{"formula": "MoC", "sg": "P-6m2", "case": "Au on C's site", "xc": "PBEsol on r2SCAN geometries", "remark": "not checked against measurements", "dissolution energy of Au with bulk Au and diamond as reference states [eV]": 8.52}
{"formula": "TiTaN2", "sg": "I41/amd, no. 141", "case": "vanadium incorporated on the Ti sublattice, ordered alloy", "xc": "optB86b-vdW on r2SCAN geometries", "remark": "not checked against measurements", "defect formation energy of dissolved V, chemical potentials fixed by bulk V and bulk Ti [eV]": 1.69}
{"formula": "hafnium metal", "sg": "P63/mmc, no. 194", "case": "Ga on a lattice site", "xc": "PBEsol on r2SCAN geometries", "remark": "not checked against measurements", "solution energy of Ga relative to bulk Ga [eV]": -0.66}
{"formula": "Ni2Al3", "sg": "P-3m1, no. 164", "case": "Ar trapped at a vacancy of Ni, Ar next to 6 Al and 1 Ni, host Al displaced off the lattice sites, including the vacancy's formation, Ar taken from Ar gas, removed Ni referred to the pure element", "xc": "r2SCAN+rVV10 on rescaled r2SCAN geometries", "remark": "not checked against measurements", "E_sol (no ZPE) [eV]": 7.30, "solution energy including r2SCAN zero-point energy [eV]": 7.33}
{"formula": "rhodium monosilicide", "sg": "Pnma, no. 62", "case": "Mo incorporated on the Rh sublattice", "xc": "RPBE on r2SCAN geometries", "remark": "not checked against measurements", "defect formation energy of dissolved Mo, chemical potentials fixed by bulk Mo and bulk Rh [eV]": 1.84}
{"formula": "titanium disilicide", "sg": "Fddd, no. 70", "case": "Cr incorporated on the Si sublattice, rich limits from the elemental reference phases or the onset of spontaneous vacancy formation, neglecting secondary compound phases", "xc": "PBEsol on r2SCAN geometries", "remark": "not checked against measurements", "dissolution energy of Cr from bulk Cr (Ti-rich) [eV]": 1.11, "dissolution energy of Cr from bulk Cr (Si-rich) [eV]": 2.12}
{"formula": "niobium(III) nitride", "sg": "P-6m2, no. 187", "case": "Fe incorporated on the N sublattice", "xc": "r2SCAN meta-GGA", "remark": "not checked against measurements", "dissolution energy of Fe with bulk Fe and N2 as reference states [eV]": 8.96}
{"formula": "an extra Ru atom in amorphous Sc2O3", "case": "charge 0, mean over cells' lowest sites", "xc": "PBEsol on r2SCAN geometries", "remark": "not checked against measurements; a learned potential made the glass", "solution energy referenced to bulk Ru [eV]": 3.23, "solution energy relative to a free Ru atom [eV]": -4.54}
{"formula": "ditantalum carbide", "sg": "P-3m1, no. 164", "case": "Be incorporated on the Ta sublattice", "xc": "optB86b-vdW on r2SCAN geometries", "remark": "not checked against measurements", "defect formation energy of dissolved Be, chemical potentials fixed by bulk Be and bulk Ta [eV]": 3.29}
{"formula": "W2C", "sg": "P-31m", "case": "In on W's site, rich limits set by the pure elements or spontaneous vacancies, ignoring other compounds", "xc": "r2SCAN meta-GGA", "remark": "not checked against measurements", "dissolution energy of In from bulk In (W-rich) [eV]": 2.65, "dissolution energy of In from bulk In (C-rich) [eV]": 2.61}
{"formula": "extra Co atom in organosilicate glass (SiCOH) with one methyl group to three Si", "case": "q = -1, EF = Eg/2 above the VBM, average of the lowest-energy sites of all cells", "xc": "DD-PBE0 on r2SCAN geometries", "remark": "not checked against measurements; the glass is a bond-switching model", "solution energy relative to a free Co atom [eV]": 2.82}
{"formula": "an extra Co atom in amorphous WO3", "case": "charge +2, Fermi level at mid-gap, mean over cells' lowest sites", "xc": "HSE06 on r2SCAN geometries", "remark": "not checked against measurements; a learned potential made the glass; the glass settled further in some cells", "solution energy relative to a free Co atom [eV]": -7.65}
{"formula": "amorphous La2Si2O7", "case": "one He atom, at one cell's lowest site, centred 2.43 Å from the nearest atom of the undisturbed glass, closest contact He to O 2.54 Å", "xc": "r2SCAN+rVV10", "remark": "not checked against measurements; a learned potential made the glass", "ΔE_sol (free gas → dissolved state, negative if exothermic) [eV]": 0.12, "zero-point energy (ZPE) contribution to the energy of solution [eV]": 0.05}
{"formula": "Ta4N3", "sg": "I4/mmm, no. 139", "case": "vanadium incorporated on the Ta sublattice, vacancy-ordered rock-salt structure, lowest-energy inequivalent site", "xc": "optB86b-vdW on r2SCAN geometries", "remark": "not checked against measurements", "defect formation energy of dissolved V, chemical potentials fixed by bulk V and bulk Ta [eV]": -0.04}
{"formula": "amorphous SiO_x network with stoichiometry x = 1.5 (represented by Si44O66)", "case": "one Ar atom, lowest-energy solute site in one amorphous cell, centred 3.1 Å from the nearest atom of the solute-free host, minimum solute–host separation r(Ar–O) = 3.13 Å", "xc": "r2SCAN on r2SCAN+rVV10 geometries", "remark": "not checked against measurements; the glass is a bond-switching model", "ΔE_sol (free gas → dissolved state, negative if exothermic) [eV]": -0.05}
{"formula": "amorphous Sc2O3", "case": "one H2 molecule, at one cell's lowest site, centred 2.07 Å from the nearest atom of the undisturbed glass, closest contact H to O 1.84 Å", "xc": "r2SCAN on r2SCAN+rVV10 geometries", "remark": "not checked against measurements; a learned potential made the glass; for the intact gas, which may also react with the glass", "ΔE_sol (free gas → dissolved state, negative if exothermic) [eV]": 0.60}
{"formula": "ruthenium monosilicide", "sg": "Pm-3m, no. 221", "case": "Pt incorporated on the Si sublattice, rich limits from the elemental reference phases or the onset of spontaneous vacancy formation, neglecting secondary compound phases", "xc": "RPBE on r2SCAN geometries", "remark": "not checked against measurements", "dissolution energy of Pt from bulk Pt (Ru-rich) [eV]": 1.71, "dissolution energy of Pt from bulk Pt (Si-rich) [eV]": 2.18}
{"formula": "vanadium(III) nitride", "sg": "P-6m2, no. 187", "case": "Ni incorporated on the N sublattice, rich limits from the elemental reference phases or the onset of spontaneous vacancy formation, neglecting secondary compound phases", "xc": "PBEsol on r2SCAN geometries", "remark": "not checked against measurements", "dissolution energy of Ni from bulk Ni (V-rich) [eV]": 5.02, "dissolution energy of Ni from bulk Ni (N-rich) [eV]": 7.77}
{"formula": "amorphous TiSi2O6", "case": "one triplet O2 molecule, at one cell's lowest site, centred 3.11 Å from the nearest atom of the undisturbed glass, closest contact O to O 3.11 Å", "xc": "PBE0-D3(BJ) on r2SCAN+rVV10 geometries", "remark": "not checked against measurements; a learned potential made the glass; the search can miss sites where the gas takes an electron or reacts", "ΔE_sol (free gas → dissolved state, negative if exothermic) [eV]": -0.26}
{"formula": "columbium", "sg": "Im-3m, no. 229", "case": "Rh in an interstitial position", "xc": "r2SCAN meta-GGA", "remark": "not checked against measurements", "solution energy of Rh relative to bulk Rh [eV]": 1.85}
{"formula": "tantalum(IV) carbide", "sg": "Fm-3m, no. 225", "case": "S in an interstitial position, minimum-energy S_C kick-out configuration, S adjacent to 1 C and 6 Ta, C host atoms displaced from lattice sites, S from S2 gas", "xc": "r2SCAN meta-GGA", "remark": "not checked against measurements; the small cell strains the interstitial, raising its energy", "E_sol (no ZPE) [eV]": 6.37, "E_sol (with ZPE) [eV]": 6.42}
{"formula": "iridium monosilicide", "sg": "Pnma, no. 62", "case": "W incorporated on the Si sublattice", "xc": "r2SCAN meta-GGA", "remark": "not checked against measurements", "defect formation energy of dissolved W, chemical potentials fixed by bulk W and bulk Si [eV]": 2.51}
{"formula": "rhodium aluminide", "sg": "Pm-3m, no. 221", "case": "Ge incorporated on the Rh sublattice, rich limits from the elemental reference phases or the onset of spontaneous vacancy formation, neglecting secondary compound phases", "xc": "PBEsol on r2SCAN geometries", "remark": "not checked against measurements", "dissolution energy of Ge from bulk Ge (Rh-rich) [eV]": 3.55, "dissolution energy of Ge from bulk Ge (Al-rich) [eV]": 1.61}
{"formula": "Ti3SiC2", "sg": "P63/mmc", "case": "Cd on Ti's site, the lowest of the inequivalent sites", "xc": "optB86b-vdW on r2SCAN geometries", "remark": "not checked against measurements", "defect formation energy of dissolved Cd, chemical potentials fixed by bulk Cd and bulk Ti [eV]": 4.59}
{"formula": "dinickel silicide", "sg": "Pnma, no. 62", "case": "Ga incorporated on the Ni sublattice, most stable of the symmetry-inequivalent sites", "xc": "RPBE on r2SCAN geometries", "remark": "not checked against measurements", "defect formation energy of dissolved Ga, chemical potentials fixed by bulk Ga and bulk Ni [eV]": 1.63}
{"formula": "molybdenum monophosphide", "sg": "P-6m2, no. 187", "case": "Sn incorporated on the Mo sublattice", "xc": "RPBE on r2SCAN geometries", "remark": "not checked against measurements", "defect formation energy of dissolved Sn, chemical potentials fixed by bulk Sn and bulk Mo [eV]": 4.78}
{"formula": "a-Ta3N5", "case": "one Ar atom, lowest-energy solute site in one amorphous cell, centred 0.3 Å from the nearest atom of the solute-free host, minimum solute–host separation r(Ar–Ta) = 2.81 Å", "xc": "rev-vdW-DF2 on r2SCAN+rVV10 geometries", "remark": "not checked against measurements; a learned potential made the glass; bonds of the glass change", "ΔE_sol (free gas → dissolved state, negative if exothermic) [eV]": 1.59}
{"formula": "interstitial Rh impurity in a-Si:H with hydrogen concentration of 10 at.%", "case": "q = +1, EF = Eg/2 above the VBM, average of the lowest-energy sites of all cells", "xc": "DD-PBE0 on r2SCAN geometries", "remark": "not checked against measurements; a learned potential made the glass; the glass settled further in some cells", "solution energy relative to a free Rh atom [eV]": -6.67}
{"formula": "tungsten monocarbide", "sg": "P-6m2, no. 187", "case": "Ta in an interstitial position", "xc": "optB86b-vdW on r2SCAN geometries", "remark": "not checked against measurements; it pushes an atom of W off its site", "solution energy of Ta relative to bulk Ta [eV]": 11.02}
{"formula": "interstitial W in amorphous GeSe", "case": "q = +4, EF = Eg/2 above the VBM, average of the lowest-energy sites of all cells", "xc": "DD-PBE0 on r2SCAN geometries", "remark": "not checked against measurements; a learned potential made the glass", "solution energy relative to a free W atom [eV]": -5.55}
{"formula": "a-Na2Si2O5", "case": "one H2O molecule, lowest-energy solute site in one amorphous cell, centred 1.88 Å from the nearest atom of the solute-free host, minimum solute–host separation r(H–O) = 1.55 Å", "xc": "PBE0-D3(BJ) on r2SCAN+rVV10 geometries", "remark": "not checked against measurements; a learned potential made the glass; bonds of the glass change; for the intact gas, which may also react with the glass", "ΔE_sol (free gas → dissolved state, negative if exothermic) [eV]": -1.25}
{"formula": "platinum dialuminide", "sg": "Fm-3m, no. 225", "case": "Mn incorporated on the Pt sublattice, rich limits from the elemental reference phases or the onset of spontaneous vacancy formation, neglecting secondary compound phases", "xc": "optB86b-vdW on r2SCAN geometries", "remark": "not checked against measurements", "dissolution energy of Mn from bulk Mn (Pt-rich) [eV]": 3.23, "dissolution energy of Mn from bulk Mn (Al-rich) [eV]": 0.58}